Calculated properties

r²SCAN predicts that a Ni interstitial in V8C7 (#212) has an E_b of one added Ni atom of -2.65 eV, a V(host + one Ni atom) − V(host) of 7.4 Å^3 and a M_tot(host cell + one Ni atom) − M_tot(host cell) of 0.00 Bohr magnetons.
r²SCAN gives a Ni interstitial in Mg3MoO6 (#146) an E_b of one added Ni atom of -1.86 eV, a V(host + one Ni atom) − V(host) of 9.7 Å^3 and a M_tot(host cell + one Ni atom) − M_tot(host cell) of 0.00 Bohr magnetons.
r²SCAN predicts that a Ni interstitial in Hf3N (#167) has an E_b of one added Ni atom of -0.85 eV, a V(host + one Ni atom) − V(host) of 13.6 Å^3 and a M_tot(host cell + one Ni atom) − M_tot(host cell) of 0.00 Bohr magnetons.
r²SCAN predicts that a Ni interstitial in Ta3Ge (#86) has an E_b of one added Ni atom of -1.96 eV, a V(host + one Ni atom) − V(host) of 13.3 Å^3 and a M_tot(host cell + one Ni atom) − M_tot(host cell) of 0.00 Bohr magnetons.
r²SCAN predicts that interstitial Ni in Co7Ni3 (#38) (remark: with the framework broken) has an E_b of one added Ni atom of -3.62 eV.
r²SCAN gives interstitial Ni in Zr4CN3 (R-3m) an E_b of one added Ni atom of -4.58 eV, a V(host + one Ni atom) − V(host) of 13.6 Å^3 and a M_tot(host cell + one Ni atom) − M_tot(host cell) of 0.00 Bohr magnetons.
r²SCAN predicts that interstitial Ni in ScTaN2 (P63/mmc) has an E_b of one added Ni atom of -7.05 eV, a V(host + one Ni atom) − V(host) of 13.6 Å^3 and a M_tot(host cell + one Ni atom) − M_tot(host cell) of 0.00 Bohr magnetons.
r²SCAN predicts that a Ni interstitial in Bi2Mg4O9 (#165) (remark: may include the filling of a band) has an E_b of one added Ni atom of -0.10 eV.
r²SCAN gives interstitial Ni in GaTi4N3 (P63/mmc) an E_b of one added Ni atom of -0.85 eV, a V(host + one Ni atom) − V(host) of 7.9 Å^3 and a M_tot(host cell + one Ni atom) − M_tot(host cell) of 0.00 Bohr magnetons.
r2SCAN+rVV10 predicts that interstitial Ni in TlTb5Te4 (I4/m) (remark: 4f moments left out) has an E_b of one added Ni atom of -0.34 eV, a V(host + one Ni atom) − V(host) of 6.8 Å^3 and a M_tot(host cell + one Ni atom) − M_tot(host cell) of 0.00 Bohr magnetons.
r2SCAN+rVV10 predicts that a Ni interstitial in Cd5Te4Se (#156) has an E_b of one added Ni atom of -1.75 eV, a V(host + one Ni atom) − V(host) of 10.5 Å^3 and a M_tot(host cell + one Ni atom) − M_tot(host cell) of 0.00 Bohr magnetons.